Computed values

Q: What does r²SCAN give for monoclinic La₈Ag₂Ga (C2/m, No. 12)?
A: The ⟨q_Bader⟩(La) is 0.69 e, the ⟨q_Bader⟩(Ag) is -1.81 e and the ⟨q_Bader⟩(Ga) is -1.88 e.

Task: estimate the r2SCAN+U result for cubic Sr₄Ti₃NbO₁₂ (Im3̄m, No. 229).
Answer: ⟨q_Bader⟩(Sr) 1.63 e, ⟨q_Bader⟩(Ti) 2.32 e, ⟨q_Bader⟩(Nb) 2.74 e and ⟨q_Bader⟩(O) -1.35 e

Q: What does r2SCAN+rVV10 give for triclinic C₁₀H₁₃NO₃ (P1̄, No. 2)?
A: The ⟨q_Bader⟩(C) is 0.07 e, the ⟨q_Bader⟩(H) is 0.25 e, the ⟨q_Bader⟩(O) is -1.08 e and the ⟨q_Bader⟩(N) is -0.74 e.

Task: estimate the r²SCAN result for monoclinic Zr₃Pd₇Si₄ (C2/m, No. 12).
Answer: ⟨q_Bader⟩(Zr) 1.71 e, ⟨q_Bader⟩(Pd) -0.77 e and ⟨q_Bader⟩(Si) 0.07 e